First-principles data

When CuNi$_9$O$_{10}$ (space group P$\bar{1}$, no. 2) (at T = 300 K) is calculated with r2SCAN+U, the lattice thermal conductivity is 12 W/mK, the κ$_L$ (isotopically pure) is 12 W/mK, the phonon thermal conductivity for a grain size of 100 nm is 8.1 W/mK, the lattice contribution to the thermal diffusivity is 3.3 mm²/s, the constant-volume heat capacity is 3.68 MJ/(m³ K) and the specific-heat-weighted anharmonic phonon linewidth in percent of frequency is 2.1.
When PtS (space group P4$_2$/m, no. 84) (at T = 300 K) is calculated with DFT (r2SCAN), the phonon thermal conductivity along the a axis is 33 W/mK, the phonon thermal conductivity along b is 33 W/mK and the lattice thermal conductivity κ$_l$ in the c direction is 31 W/mK.